Calculated properties

r2SCAN with semicore states gives a Zn atom (bonded to 4 O at 1.97 to 2.09 Å) in a-InGaZnO₄ (cooling rate 3 K/ps) (pristine, quenched model 8) (remark: such values missed their lab check; a learned potential made the glass) a quadrupole coupling C_Q of ⁶⁷Zn of 36.4 MHz.

HSE predicts that the Cᵢ defect in c-boron arsenide (remark: a lower state may be missing; this method missed its lab check on levels) has a zero phonon line (hole capture at charge -1) of 1.03 eV, a relaxation energy (hole capture at charge -1) of 0.25 eV, a mean phonon energy (hole capture at charge -1) of 44 meV, a lower bound on the Huang Rhys factor (hole capture at charge -1) of 5.8, a classical barrier to nonradiative capture (hole capture at charge -1) of 0.59 eV and an emission peak if radiative (hole capture at charge -1) of 0.78 eV.

rev-vdW-DF2//r2SCAN+rVV10 predicts that the reaction MoF6 → MoF5* + F* at a full inhibitor layer of ethanol (bound by EtOH + OH* → C2H5O* + H2O; 5.4 per nm²), less one molecule per cell, on OH-terminated amorphous Al₂O₃ (7.2 OH nm⁻²) (simulation cell cross-section 1.11 nm²) (remark: not checked against measurements; one patch of a glass that a learned potential made; other bonds change too; the slab has a lower form) has a reaction energy (from the separated reactants to the adsorbed products) of -0.80 eV.

transition-state theory on HSE06-D3(BJ)//r2SCAN+rVV10 predicts that the reaction MoOCl4 → MoOCl2* + Cl* + Cl* (in which further bonds part too, opening one of the surface's Si-O bonds) on dried non-crystalline SiO₂ featuring exposed, strained Si sites and free OH groups at an areal density of 1.4 nm⁻² (1.45 nm² periodic slab, gas held at 10 Pa) (remark: r2SCAN+rVV10 missed its lab check on sticking probabilities; a lower path may exist; one patch of a glass that a learned potential made; other bonds change too; the slab has a lower form; with estimated vibrations) has a log10 of the net rate per site in s⁻¹, ignoring competing reactions (150 °C) of 4.2, a log10 of the net rate per site in s⁻¹, ignoring competing reactions (250 °C) of 4.2, a log10 of the net rate per site in s⁻¹, ignoring competing reactions (350 °C) of 4.1 and a log10 of the net rate per site in s⁻¹, ignoring competing reactions (450 °C) of 4.0.

HSE predicts that interstitial H in amorphous In-Ga-Zn oxide (In:Ga:Zn = 2:1:2) (161-atom sample no. 1) (remark: a learned potential made the glass; the activation energy is too high, to judge by measurements) has a long-range migration barrier from the deepest site (charge +1) of 1.24 eV.

optB88-vdW//rev-vdW-DF2 gives the reaction of adsorbed MoO(NH)Cl₂ with adsorbed H to produce adsorbed MoO(NH)Cl and HCl on the Mo/N-terminated (001) surface of β-Mo₂N (remark: the same calculation in rev-vdW-DF2 missed its lab check; the program warned about an electronic state; only an estimate, as no saddle converged) an activation barrier from the separately adsorbed reactants of 2.33 eV.

r2SCAN with a full core hole gives an O atom (neighbours Zn at 1.83 Å (which has 3 O), In at 2.09 Å (5 O), In at 2.11 Å (6 O); 2.98 Å from the defect) at an O vacancy (charge +2; the missing O was bonded to 2 In and 2 Zn; nearest metals Zn at 1.9 Å, In at 2.2 Å, In at 2.3 Å, Zn at 2.5 Å and In at 3.6 Å) in amorphous oxide with a metal composition of In:Ga:Zn = 3:1:2 (1 eV smearing, energy calibration from the experimental ZnO peak position) (remark: not checked against measurements; a learned potential made the glass) a peak cross-section of the O K-edge absorption (1st of 5 peaks) of 1.17 Mb, a peak cross-section of the O K-edge absorption (2nd of 5 peaks) of 0.52 Mb, a peak cross-section of the O K-edge absorption (3rd of 5 peaks) of 0.55 Mb, a peak cross-section of the O K-edge absorption (4th of 5 peaks) of 0.46 Mb and a peak cross-section of the O K-edge absorption (5th of 5 peaks) of 0.45 Mb.

r²SCAN gives H substituting for Al in an off-center position in scandium trialuminide (Pm3̄m) (remark: not checked against measurements) a formation energy relative to that of H's most stable site (extreme Al-rich limit, where a native defect costs no energy) of 1.12 eV, a formation energy relative to that of H's most stable site (extreme Sc-rich limit, where a native defect costs no energy) of 0.17 eV and a formation energy relative to that of H's most stable site (chemical potentials midway between their two extremes) of 0.61 eV.

HSE gives the Nᵢ defect in beta-silicon nitride (P6₃/m) (charge 0, spin 1/2, about Cs symmetry, nucleus: N with 1 N at 1.31 Å and 2 Si at 1.70 to 1.75 Å, part of the defect, 1.31 Å from the atom with the most spin) (remark: the sign means little, as η is near 1) a quadrupole coupling eQVzz/h of ¹⁴N of 2.84 MHz and a field-gradient asymmetry η of 0.91.

r²SCAN predicts that the P_Sc defect in ordered Sc₀.₁₂₅Al₀.₈₇₅N (Cm) (ordered phase of the alloy) has a Bader charge of the P atom (defect charge +2) of 3.48 e and a Bader charge of the P atom (defect charge 0) of 1.96 e.

a collision-limit estimate on ωB97M(2)//PBE0-D3(BJ) with Lindemann falloff predicts that the gas-phase reaction Pt(CH3)3Cp → Pt(CH3)2Cp + CH3 (remark: not checked against measurements) has a log10 of an upper bound on the rate constant in s⁻¹ (300 °C, in 100 Pa of N2) of -2.4.

rev-vdW-DF2 on r2SCAN+rVV10 geometries gives single K atom on unsupported 1H-phase WS₂ monolayer with a W vacancy and three of the S atoms bonded to it also missing, cut from the upper face (remark: not checked against measurements) a barrier to pass through the sheet from where it lands (from above) of 3.30 eV and a barrier to pass through the sheet from where it lands (from below) of 3.32 eV.